Calculated properties

DFT-HSE06 run on an O vacancy with added H near the interface of amorphous ZrO2 on amorphous Al2O3, 0.1 Å into the amorphous Al2O3 from interface 1 (remark: one site in one model; the glass itself may hold the carrier; this method missed its lab check) finished: trap energy E_T − E_V for the +1/0 transition, with respect to the a-ZrO₂ valence band = 4.56 eV